With HSE06 on r²SCAN geometries, we obtain for an O atom (bonded to 4 Zn at 2.01 to 2.04 Å) in amorphous Ga-Zn-O with Ga:Zn = 1:2 (defect-free, quenched sample 1) (remark: such values missed their lab check; a learned potential made the glass) a ¹⁷O QCC (C_Q) of 3.75 MHz. With ωB97X-D3(BJ), we obtain for the reactant complex of the gas-phase reaction Ru(tmm)(CO)2 + Si(NH2)(OSiH3)3 → RuH(NHSi(OSiH3)3)(tmm)(CO)2 (singlet; second reactant: a molecular model of an amino group on oxide; surface modeled: silicon oxynitride; tmm: trimethylenemethane) a H-N bond length (bond that breaks during the reaction) of 1.02 angstrom, a Mayer bond order for the hydrogen–nitrogen bond that undergoes cleavage in the reaction of 0.91, a d(Ru–H) for the bond formed by the reaction of 2.68 angstrom, a Mayer bond index of the Ru-H bond that the reaction creates of 0.03, a d(Ru–N) for the bond formed by the reaction of 2.23 angstrom and a Mayer bond index of the Ru-N bond that the reaction creates of 0.36. With RPBE + transition-state theory with r²SCAN vibrations, we obtain for Al₃Li [#221] (0.2 at.% excess Al) (remark: the same calculation in r2SCAN missed its lab check on diffusion in compounds; a lower path may exist) an activation energy for net-transport (not tracer) diffusion of Al at 300 °C of 1.54 eV, a log10 D_Al (cm²/s) at 100 °C, net transport, not tracer of -21.9, a log10 D_Al (cm²/s) at 300 °C, net transport, not tracer of -14.6 and a log10 D_Al (cm²/s) at 400 °C, net transport, not tracer of -12.6. Calculations on the gas-phase dissociative electron attachment e⁻ + MoCl2(PMe3) → MoCl2⁻ + PMe3 with r²SCAN-D4//ωB97X-D3(BJ) (remark: not checked against measurements) yield a minimum energy thermochemically required for the reaction at 0 K of -0.54 eV. Calculations on an O atom (bonded to 1 In, 1 Ga and 2 Zn; 3.09 Å from the defect) at interstitial H (charge -1; as H on metal; nearest metals Ga at 1.6 Å, Zn at 2.1 Å, Ga at 2.7 Å, Ga at 3.1 Å and Ga at 3.2 Å) in amorphous In-Ga-Zn-O (In:Ga:Zn = 1:2:1) with HSE06 on r²SCAN geometries (remark: such values missed their lab check; a learned potential made the glass; usually not the lowest form at this charge; includes a lasting rearrangement of the glass) yield a ¹⁷O QCC (C_Q) of -1.92 MHz. With ωB97M-V//ωB97X-D3(BJ), we obtain for the gas-phase dissociation OiPr⁺ (rearranged) → iPr + O⁺ (parent molecule: isopropoxyl radical) (remark: not checked against measurements; unsure, as CCSD(T) disagrees) a dissociation energy D_0 of 12.19 eV. Calculations on a C atom (bonded to 3 H and C; one of 3 alike) of intact adsorbed NEt3 on clean Mo(110) (coverage 0.89 per nm²) with PBEsol ΔSCF on r²SCAN+rVV10 geometries (remark: not checked against measurements; the hole is probably overscreened in this small cell; a charge-transfer final state, so the main line may lie higher) yield a core-level C 1s binding-energy shift (relative to C bonded to 3 H and C in gaseous NEt3, after adding the adsorbate-free surface's work function) of -0.02 eV. With LAK on r²SCAN geometries, we obtain for an O atom (bonded to 1 In, 1 Ga and 1 Zn; 2.85 Å from the defect) at interstitial H (charge -1; as H on metal; nearest metals Ga at 1.6 Å, Zn at 2.1 Å, Zn at 3.0 Å, In at 3.2 Å and Zn at 3.3 Å) in amorphous In-Ga-Zn-O (In:Ga:Zn = 1:1:2) (remark: such values missed their lab check; a learned potential made the glass; usually not the lowest form at this charge; includes a lasting rearrangement of the glass) a ¹⁷O QCC (C_Q) of 4.07 MHz. With ωB97M-V/SMD//B3LYP-D4, we obtain for the intermediate in the aqueous cleavage of the Si-O bond of Si(OH)3-OSi(OH)3 (a cluster model of SiO2) by two HF (3 further explicit waters, etchant at 1 mol/L, its parts already together, associative path; at this point: adduct) a Si-O WBO (bond to leaving group) of 0.55, an IAO charge on the central Si atom of 1.92 e, a leaving-oxygen IAO charge of -1.05 e and a WBI(Si–F, new bond) of 0.49. Calculations on gaseous AlMe2(iPr-amd) (iPr-amd: N,N'-diisopropylacetamidinato) with PBE0-D3(BJ) yield an Al-C bond length (central atom to ligand) of 1.964 angstrom, an Al-N bond length (central atom to ligand) of 1.940 angstrom, an intrinsic atomic orbital charge on the central Al of 1.12 e and a Bader charge of the central Al atom of 2.39 e. With ωB97M-V/SMD//B3LYP-D4, we obtain for the wet-etch step in which aqueous H₂F₃⁻ breaks the Si-O bond of the SiO₂ cluster model Si(OH)₂F-OSiH₃ (3 further explicit waters, etchant at 1 mol/L, associative path) (remark: this method missed its lab check; the change with temperature is unreliable) a ΔG‡(80 °C, largest rise from reactants or any earlier minimum) of 43.8 kJ/mol and a log₁₀(k_TST/s⁻¹) per bond (80 °C, [etchant] = 1 M) of 6.4. Calculations on the splitting of surface-bound BOC(CH₃)(CHC(CH₃)(O)) into surface-bound acac and one B adatom on the (211) face of Rh (acac: acetylacetonate) with r²SCAN+rVV10//rev-vdW-DF2 (remark: not checked against measurements; the slab's lower magnetic state isn't used) yield an energy change of the surface reaction, each species adsorbed on its own of 0.37 eV.